Calculated properties

We ran r2SCAN+rVV10//rev-vdW-DF2 on the reaction Ru(CH2CHCHCH2)(PhEt)* → Ru(CH2CHCHCH)(PhEt)* + H* on Ru(0001) precovered with 0.6 PhEt per nm² (1.59 nm² cell, PhEt: ethylbenzene) (remark: the same calculation in rev-vdW-DF2 missed its lab check on clean surfaces' barriers) and found that its transition-state energy relative to the gas-phase reactant is -3.37 eV and its transition-state destabilisation relative to the clean surface, both energies referenced to the gas (positive = less stable) is 0.20 eV.

When H₂O* → OH* + H* on acac-precovered Ir(211) (1.6 acac/nm²) (1.82 nm² cell, acac: acetylacetonate) is calculated with r2SCAN+rVV10//rev-vdW-DF2 (remark: the same calculation in rev-vdW-DF2 missed its lab check on clean surfaces' barriers; the layer has a lower arrangement that the search missed; counts from the reactant's rearranged layer; the top may be too high, as its layer is in a higher form than the reactant's; the search may have missed a lower arrangement of the layer; any barrier to entering the layer is left out), the transition-state energy relative to the gas-phase reactant is -0.20 eV.

When the reaction MoBr4* → MoBr3* + Br* on Mo(110) precovered with 10.7 H per nm² (1.12 nm² cell) is calculated with r2SCAN+rVV10//rev-vdW-DF2 (remark: the same calculation in rev-vdW-DF2 missed its lab check on clean surfaces' barriers; any barrier to entering the layer is left out), the transition-state energy relative to the gas-phase reactant is -4.41 eV.

When the reaction RhCp(CO)2* → Rh(CO)2* + (Cp)* on Rh(100) is calculated with r2SCAN+rVV10//rev-vdW-DF2 (remark: the same calculation in rev-vdW-DF2 missed its lab check), the transition-state energy relative to the gas-phase reactant is -4.44 eV.